compound  symmetry  system  functional  remark  result
Si–N bond scission by N(CH₃)₄⁺/OH⁻ in water for the Si(NHSiH₃)₂(NH₂)-NHSiH₃ cluster model of silicon nitride  -  associative reaction path, 1 M etchant as a preformed complex, 3 added explicit waters  PBE0-D3(BJ)/SMD//B3LYP-D4  this method missed its lab check  Gibbs energy change ΔG for forming the prereaction complex from the separated reactants at 25 °C 20.4 kJ mol⁻¹; Gibbs energy of activation Δ‡G for TS1 measured from the isolated reactants (formation of the Si-O bond, 25 °C) 47.6 kJ mol⁻¹; ΔG for forming the first intermediate, an adduct, from the separate reactants at 25 °C 24.8 kJ mol⁻¹; G(TS2) − G(separated reactants) for H transfer at 25 °C 40.2 kJ mol⁻¹; Gibbs free energy of the second intermediate (adduct) relative to the separated reactants at 25 °C 41.5 kJ mol⁻¹; Gibbs free energy of the product complex relative to the separated reactants at 25 °C -33.0 kJ mol⁻¹
OH-terminated amorphous SiO₂ (4.1 OH/nm²)  -  reaction O-H* + SiMe2(NMe2)2 → O-SiMe2(NMe2)* + HNMe2 (first ligand exchange), A = 1.45 nm² per surface cell  HSE06-D3(BJ)//r2SCAN+rVV10  r2SCAN+rVV10 missed its lab check on barriers; a higher saddle may lie on the way; one patch of a glass that a learned potential made; other bonds change too; the saddle covers only a later part of the step; the saddle covers only part of the step  energy barrier of the reverse surface reaction, from adsorbed products 1.06 eV
single Mn atom on unsupported pristine trigonal-prismatic (1H) monolayer WSe₂ at 4% equibiaxial tensile strain  -  -  RPBE on r2SCAN+rVV10 geometries  the same calculation in r2SCAN+rVV10 missed its lab check  E_bind at the most favourable binding site, free-atom reference, positive when bound 0.93 eV; ETS − E_free atom for penetration through the sheet 0.43 eV
wurtzite gallium mononitride  P6₃mc  Sc–F complex (Sc_Ga–Fᵢ), spin state with total moment 1 μB for defect charge 0 and 0 μB for defect charge -1  DFT-r2SCAN  one charge is never the lowest (negative U); from an extrapolated curve; such values missed their lab check  Franck–Condon relaxation energy in charge state 0 after a vertical transition from charge state -1 0.87 eV; Huang–Rhys factor S for relaxation in charge state 0 from the geometry of charge state -1 40
CH3OH adsorbed on Rh(111) precovered with 11.9 O per nm²  -  1.01 nm² cell  RPBE//rev-vdW-DF2  the same calculation in rev-vdW-DF2 missed its lab check on clean surfaces  adsorption energy E_ads (negative = bound) -0.11 eV; change in adsorption energy relative to the clean surface (positive = weaker binding) -0.08 eV
β-Ga2O3  C2/m  Hf on Ga's site next to Li on Ga's site, charge +1, spin 1, on the Ga site with 4 O at a mean 1.84 Å and the Ga site with 6 O at a mean 2.00 Å, about C1 symmetry, nucleus: Li with 4 O at 1.82 to 1.94 Å, part of the defect, 1.94 Å from the atom with the most spin  r2SCAN on HSE06 geometries  -  ⁷Li isotropic hyperfine coupling constant -3.40 MHz; ⁷Li dipolar hyperfine coupling T (A∥ = a_iso + 2T) -1.41 MHz; e²qQ/h for ⁷Li 0.14 MHz; net unpaired spin inside the atomic Voronoi polyhedron -0.007 electrons
*CF₃C(O)O → *CF₂C(O)O + *F over Ir(100)  -  -  rev-vdW-DF2  -  length of the breaking C-F bond in the transition state 1.99 angstrom; absolute value of the transition-state imaginary frequency, frozen slab 256 cm⁻¹; net Bader charge on the adsorbate in the activated complex -0.85 e; E_ZPE(TS) − E_ZPE(IS) -0.08 eV
CH3 adsorbed on Al-terminated RuAl(100) precovered with 6.5 CH3 per nm²  -  in-plane cell area 1.07 nm²  optB88-vdW//rev-vdW-DF2  the same calculation in rev-vdW-DF2 missed its lab check on clean surfaces; the layer rearranges into a higher form than its reference, and a lower one may exist  adsorption energy E_ads (negative = bound) -1.88 eV; change in adsorption energy relative to the clean surface (positive = weaker binding) 0.50 eV
wurtzite zinc monoxide  -  Al–Na complex (Al_Zn–Na_Zn), charge 0, C1 symmetry, local vibrational mode: the highest of 7, mainly a stretch of O-Al  DFT-r2SCAN  its lab check passed, but had no case like this  wave number within the harmonic approximation 765 cm⁻¹; harmonic vibrational frequency with ¹⁸O substituted for ¹⁶O at an O site 1.75 Å from the defect Al atom 740 cm⁻¹
net deposition reaction of TiSi₂(s) from Ti(CH₃CH(CH₃)O)4(g) and 2 SiH₃CH₃(g), releasing 4 CH₃C(CH₃)O(g), 4 H₂(g) and 2 CH₄(g)  -  -  RPBE//rev-vdW-DF2  this method missed its lab check, putting depositions too far uphill  ZPE-uncorrected reaction energy (electronic energies only) 3.74 eV; Gibbs reaction energy at 200 °C, all gases at 1 bar each -1.55 eV; Gibbs reaction energy at 300 °C, all gases at 1 bar each -2.51 eV; Gibbs reaction energy at 400 °C, all gases at 1 bar each -3.48 eV
reactant complex of the gas-phase protolysis Ti(N(CH3)2)3Cp + CH3OH → Ti(N(CH3)2)3(CH3O) + CpH  -  singlet spin state  ωB97X-D3(BJ)  -  Ti-C internuclear distance for the bond broken in going from reactants to products 2.36 angstrom; Mayer bond order for the titanium–carbon bond that undergoes cleavage in the reaction 1.92; H-O internuclear distance for the bond broken in going from reactants to products 0.98 angstrom; Mayer bond order for the hydrogen–oxygen bond that undergoes cleavage in the reaction 0.90; r_Ti–O (bond formed during the reaction) 3.75 angstrom; Mayer bond order (MBO) of the Ti–O bond created during the reaction 0.07
adsorbed bismuth cluster of 3 atoms on clean InP(110)  -  lowest-energy 3D or upright configuration  r2SCAN+rVV10  -  smallest Bi-Bi separation within the cluster 2.85 angstrom; distance to the nearest surface P atom 2.58 angstrom; total Bader charge of the cluster 0.18 e; net spin magnetization of the cluster by Hirshfeld partitioning 0.6 μB; adhesion energy relative to the free cluster frozen in its supported geometry (positive = bound) 3.01 eV
the first intermediate in the aqueous cleavage of the Si-O bond of Si(NH2)3-OSiH3 (a cluster model of silicon oxynitride) by HF2⁻ with NH4⁺  -  3 further explicit waters, etchant at 1 mol/L, its parts already together, associative path; at this point: adduct  B3LYP-D4/C-PCM  -  internuclear distance of the scissile Si–O bond to the leaving group 1.683 angstrom; new-bond length d(Si–F) 1.729 angstrom; ∠(new bond, bond to LG) 92 degrees
Si–Si oxidation reaction between the HO₂⁻ anion and the Si(OH)₃–SiH(SiH₃)₂ molecular cluster model of silicon in water  -  extra explicit H2O: 3, etchant: 1 mol/L, reaction type: multistep oxidation  PBE0-D3(BJ)/SMD//B3LYP-D4  this method missed its lab check  Gibbs energy change ΔG for forming the prereaction complex from the separated reactants at 25 °C -22.5 kJ mol⁻¹; Gibbs energy of activation Δ‡G for TS1 measured from the isolated reactants (formation of the Si-O bond, 25 °C) 21.0 kJ mol⁻¹; G(adduct intermediate) − G(separated reactants) at 25 °C 1.9 kJ mol⁻¹; ΔG(25 °C) for separated reactants → TS2 (Si–Si and O–O cleavage with Si–O formation and H transfer) 10.6 kJ mol⁻¹; Gibbs free energy of the product complex relative to the separated reactants at 25 °C -519.3 kJ mol⁻¹
o-hafnium(IV) oxide  Pca2₁  Al–Ta complex (Al_Hf–Ta_Hf), charge +1, spin 1/2, about C1 symmetry, nucleus: O with 1 Al at 1.95 Å and 2 Hf at 2.33 to 2.46 Å, with the most spin  r2SCAN on HSE06 geometries  the electron may be partly the host's own  CQ(¹⁷O) -11.2 MHz; net unpaired spin inside the atomic Voronoi polyhedron 0.709 electrons
vitreous GeO₂  -  reaction Ge-O + NH3 → Ge-NH2 + H-O of one molecule with one Ge-O bond, representative site, bond 1.76 Å, attacked Ge O-coordinated at 1.74, 1.75, 1.76 and 1.77 Å, leaving O 2×Ge at 126° to the bond  PBE0-D3(BJ) on r2SCAN+rVV10 geometries  not checked against measurements; a learned potential made the glass; other bonds change too  ΔE(free molecule + empty glass → pre-reaction complex) -0.90 eV
gaseous PMe2(iPr)  -  name: isopropyldimethylphosphine  binary-encounter-Bethe (BEB) theory on G0W0 levels//ωB97X-D3(BJ)  not checked against measurements  total EI cross section (70 eV) 19.6 Å²; total EI cross section (100 eV) 18.7 Å²; total EI cross section (200 eV) 14.4 Å²; total EI cross section (500 eV) 8.25 Å²; total EI cross section (1000 eV) 4.95 Å²
anatase titanium(IV) oxide  -  Ge at the Ti position (Ge_Ti), spin state with total moment 1 μB for defect charge +1 and 0 μB for defect charge 0  DFT-r2SCAN  one charge would lose its carrier to a band; such barriers missed their lab check, and real ones can be far lower  classical electron-capture energy barrier from the crossing of the configuration-coordinate curves, initial charge +1 0.41 eV
molybdenum (Mo)  Im-3m  cleavage fracture on a (100) plane decorated with Rh_Mo substitutional defects, Rh in the uncleaved crystal, Rh areal density 2.52 nm⁻², i.e. 1 per 4 primitive 2D cells, uncharged cell, interlayer spacing 1.58 Å at the cut  DFT-r2SCAN  r2SCAN probably overstates the clean faces' magnetism  q_Bader(Rh) -0.95 e; d_min(Rh-Mo) 2.763 angstrom; elongation along the sheet normal -0.03 angstrom
vacant O site with 2 neighboring Hf exchanged for 2 La near the boundary between an amorphous HfO₂ film and the underlying amorphous SiO₂  -  in the amorphous HfO₂, 1.2 Å away from interface 1  DFT-r2SCAN  one site in one model; one charge is only metastable; the glass itself may hold the carrier; the same calculation in HSE06 missed its lab check  E(-1/-2) − EV, with EV of amorphous HfO₂ 4.74 eV
hafnium zirconate (HfZrO₄)  Pc  Al–W complex (Al_Zr–W_Hf), polar orthorhombic phase, Hf and Zr in alternate (001) planes, charge -3, spin 1, about C1 symmetry, nucleus: O with 1 Hf at 2.10 Å, 1 W at 2.11 Å and 2 Zr at 2.14 to 2.20 Å, 2.11 Å from the atom with the most spin  PBEsol on HSE06 geometries  -  isotropic ¹⁷O hyperfine constant A_iso 0.46 MHz; uniaxial hyperfine constant b of the oxygen-17 nucleus (A∥ = a + 2b) 2.32 MHz; CQ(¹⁷O) -1.59 MHz; net unpaired spin inside the atomic Voronoi polyhedron 0.072 electrons
amorphous Ga-Zn-O with Ga:Zn = 2:1  -  O atom (bonded to 2 Ga and 1 Zn; 3.13 Å from the defect) at an O vacancy (charge 0; the missing O was bonded to 2 Ga and 1 Zn; nearest metals Ga at 1.7 Å, Zn at 1.7 Å, Ga at 2.4 Å, Ga at 3.2 Å and Ga at 3.5 Å)  HSE06 on r2SCAN geometries  such values missed their lab check; a learned potential made the glass  ¹⁷O quadrupole coupling C_Q (eQV_zz/h) 5.26 MHz
polar orthorhombic (Pca21) HfO2 with N on 3.12% of the anion sites and compensating vacancies on 1.56% of the O sites  -  clamped to the polar phase's (111) plane at -2% biaxial strain, in its own lowest orientation, Hf32O61N2 cell  DFT (LDA)  not checked against measurements  relative energy (polar Pca2_1 film = 0) -0.2 meV per formula unit
the second transition state in the aqueous oxidation of the Si-Ge bond of SiH3-GeH3 (a cluster model of SiGe) by H2O2 with HF  -  3 further explicit waters, etchant at 1 mol/L, its parts already together, multistep oxidation; at this point: Ge-O forms, Si-Ge breaks, O-O breaks and 2 H transfers  ωB97M-V/SMD//B3LYP-D4  -  bond order (Wiberg) of the Si–Ge linkage to the departing fragment 0.75; IAO-derived charge of the silicon center 0.66 e; leaving Ge atom charge (IAO) 0.16 e